Calculated properties

When tetragonal dimolybdenum boride is calculated with DFT-HSE06, the ΔEf is -0.34 eV/atom. Experiment gives it a formation enthalpy of -106.8 kJ/mol, or -0.369 eV/atom (tetragonal).
We ran DFT-r2SCAN on TaNbNi3 in P4mm, tetragonal (superlattice, 1/1 stacking) and found that its ΔEf is -0.24 eV/atom.
When Ta2NbMo3 in C2/m, monoclinic is calculated with WC (remark: doubtful: it includes the strain energy of another functional's geometry), the ΔEf is -0.11 eV/atom.
When ordered HgGeSe0.5S0.5 in Pmm2, orthorhombic (superlattice, 1/1 stacking) is calculated with DFT-PBEsol, the ΔEf is -0.13 eV/atom.
When CdPbAsP in I212121, orthorhombic (superlattice, 1/1 stacking) is calculated with DFT-HSE06 (remark: doubtful: it includes the strain energy of another functional's geometry), the ΔEf is 0.01 eV/atom.
When CsSrSb in P4/nmm is calculated with mBEEF (remark: doubtful: it includes the strain energy of another functional's geometry), the ΔEf is -0.91 eV/atom.
We ran DFT-PBEsol on BaWNiAs2 in I-4m2 and found that its ΔEf is -0.48 eV/atom.
When ordered ZnS0.5Te0.5 in I-42d, tetragonal is calculated with DFT-r2SCAN, the ΔEf is -0.74 eV/atom.
When InAu2Bi in Amm2, orthorhombic is calculated with DFT-PBEsol, the ΔEf is -0.13 eV/atom.
We ran PET-OMat-S (machine-learned potential) on FeNi4Pt in Amm2, orthorhombic and found that its ΔEf is -0.12 eV/atom.
We ran DFT-r2SCAN on CrRu2Zn2 in I4/mmm and found that its ΔEf is 0.02 eV/atom.
When BaAg2ZnSi in Imm2, orthorhombic is calculated with DFT-PBEsol, the ΔEf is -0.18 eV/atom.
When Ta5V5Cu2 in Pmma, orthorhombic (superlattice, 2/2 stacking) is calculated with DFT-HSE06, the ΔEf is 0.13 eV/atom.
We ran DFT-HSE06 on C15 LaOs2 in Fd-3m, cubic and found that its ΔEf is 0.05 eV/atom.
When HgZnS2 in Cm is calculated with AM05 (remark: doubtful: it includes the strain energy of another functional's geometry), the ΔEf is -0.44 eV/atom.
When NbCu2 in Fd-3m, cubic is calculated with DFT-r2SCAN (remark: doubtful), the ΔEf is 0.12 eV/atom.